Simulation summary

crystal; system; theory; remark; result
gaseous BBr3(CO); name: tribromo(carbonyl)boron; G0W0@ωB97X-D3(BJ)//ωB97X-D3(BJ); not checked against measurements; "IE of occupied level 9, numbered from the top with degenerate levels merged 21.7 eV; IE of occupied level 10, numbered from the top with degenerate levels merged 24.1 eV; IE of occupied level 11, numbered from the top with degenerate levels merged 25.5 eV; IE of occupied level 12, numbered from the top with degenerate levels merged 37.9 eV"
gaseous SiHFClBr; name: bromochlorofluorosilane; G0W0@ωB97X-D3(BJ)//ωB97X-D3(BJ); not checked against measurements; "IE of occupied level 9, numbered from the top with degenerate levels merged 24.8 eV; IE of occupied level 10, numbered from the top with degenerate levels merged 26.2 eV; IE of occupied level 11, numbered from the top with degenerate levels merged 38.0 eV"
gaseous C2F4; name: tetrafluoroethylene; G0W0@ωB97X-D3(BJ)//ωB97X-D3(BJ); not checked against measurements; "IE of occupied level 9, numbered from the top with degenerate levels merged 21.1 eV; IE of occupied level 10, numbered from the top with degenerate levels merged 22.6 eV; IE of occupied level 11, numbered from the top with degenerate levels merged 26.5 eV; IE of occupied level 12, numbered from the top with degenerate levels merged 39.1 eV; IE of occupied level 13, numbered from the top with degenerate levels merged 40.7 eV"
gaseous tBuCl; name: tert-butyl chloride; G0W0@ωB97X-D3(BJ)//ωB97X-D3(BJ); not checked against measurements; "IE of occupied level 9, numbered from the top with degenerate levels merged 22.8 eV; IE of occupied level 10, numbered from the top with degenerate levels merged 23.9 eV; IE of occupied level 11, numbered from the top with degenerate levels merged 26.9 eV"